DFT results

r²SCAN run on La3In in Pmmn finished: E_form = -0.4 eV per atom
r2SCAN+U run on MnTiF5 in C2/c finished: E_form = -3.3 eV per atom
r²SCAN run on LiLuGe in P63mc finished: E_form = -0.7 eV per atom
PBE run on Fe2(PO4)F3 in Ima2 finished: E_form = -1.9 eV per atom